B3PW91 predicts that trigonal S4Se2Sn2Ti in P-3m1 has a calculated energy band gap of 1.53 eV.
optB88-vdW gives monoclinic ordered Mo0.5W0.5Pt2Si3 in Pm (under biaxial strain of -3% in the (001) plane, other dimensions fixed) a calculated energy band gap of 0.00 eV.
optB88-vdW gives orthorhombic Al2Ni3Rh3 in Pmmm a calculated energy band gap of 0.00 eV.
r2SCAN gives hexagonal Al3Ru in P63/mmc ((11-20)-plane biaxial strain: +2%) a calculated energy band gap of 0.00 eV.
mBEEF gives tetragonal Ta2VW3 in P4/mmm a calculated energy band gap of 0.00 eV.
GW (G0W0@r2SCAN) predicts that monoclinic C5OsSe5 in C2/c has a calculated energy band gap of 2.09 eV.
N12-SX predicts that AuSnBi in I4mm has a calculated energy band gap of 0.00 eV.
PBEsol gives hexagonal Co7Fe in P-6m2 a calculated energy band gap of 0.00 eV.
mBJ predicts that triclinic AsGa3Te4Zn in P1 (in the ZnIn3AsTe4 lattice) has a calculated energy band gap of 1.15 eV.
HSEsol gives triclinic C10H8Cl2CuI2N2 in P-1 a calculated energy band gap of 2.86 eV.
MS1 predicts that orthorhombic As5Bi2Ga6In in Imm2 has a calculated energy band gap of 0.00 eV.
r2SCAN gives TiNi4Au in F-43m a calculated energy band gap of 0.00 eV.
HSE06@PBE predicts that trigonal ordered W0.5Mo0.5S0.25Se1.75 in P3m1 has a calculated energy band gap of 1.07 eV.
PBEsol predicts that cubic Ba4NaO12Ta3 in Im-3m has a calculated energy band gap of 3.03 eV.
HSE06 gives monoclinic ordered Sr0.5Ca0.5P2 in C2 (at p = 1 GPa) a calculated energy band gap of 0.00 eV.
PBEsol+DMFT gives FeCo5Li2 in I4/mmm (-2.4% uniaxial strain along [100]) a calculated energy band gap of 0.00 eV.